With r2SCAN, we obtain for the (100) surface plane of orthorhombic Cu$_2$SiS$_3$ (space group #36) a surface energy of 0.26 J/m2.

Calculations on the (0001) surface of YZrCo6 (space group R3m) with r2SCAN yield a surface energy of 1.41 J/m2.

With r2SCAN+rVV10, we obtain for the (010) surface plane of monoclinic ZnAs$_2$ a surface energy of 0.75 J/m2.

With r2SCAN+rVV10, we obtain for the (100) surface of rock-salt ScAs (space group Fm-3m) a surface energy of 0.91 J/m2.

With r2SCAN, we obtain for the (001) surface plane of triclinic La$_{17}$Sc$_6$SbO$_{36}$ (space group #1) (remark: may be polar) a surface energy of 1.17 J/m2.

With r2SCAN+rVV10, we obtain for the (110) surface plane of orthorhombic Ca$_3$Bi$_2$O (space group #55) a surface energy of 0.61 J/m2.

With r2SCAN, we obtain for the (110) surface of Nb3Sb2Te5 (space group Pm-3m) (remark: may be polar) a surface energy of 0.82 J/m2.

With r2SCAN, we obtain for the (10$\bar{1}$1) surface plane of hexagonal LaRh$_3$ (space group #194) a surface energy of 1.73 J/m2.

With r2SCAN+rVV10, we obtain for the (11$\bar{2}$0) surface plane of rhombohedral ScNbNi$_2$Sn$_2$ (space group #160) (no spin) a surface energy of 2.18 J/m2.

With r2SCAN+rVV10, we obtain for the (110) surface plane of tetragonal GeS$_2$ (space group #122) a surface energy of 0.60 J/m2.

With r2SCAN, we obtain for the (100) surface plane of orthorhombic Pd$_2$Se (space group #62) a surface energy of 0.55 J/m2.

Calculations on the (11$\bar{1}$) surface plane of monoclinic MgRuO$_4$ (space group #14) with r2SCAN yield a surface energy of 0.52 J/m2.

With r2SCAN, we obtain for the (12-1) surface of LaBi15O24 (space group P1) a surface energy of 0.25 J/m2.

With r2SCAN+rVV10, we obtain for the (0001) surface plane of rhombohedral Ba$_2$PdGa (space group #160) a surface energy of 0.27 J/m2.

Calculations on the (11$\bar{2}$0) surface plane of rhombohedral KBS$_2$ (space group #167) with r2SCAN yield a surface energy of 0.28 J/m2.

Calculations on the (011) surface of CaRh2Si (space group Pnma) with r2SCAN yield a surface energy of 1.27 J/m2.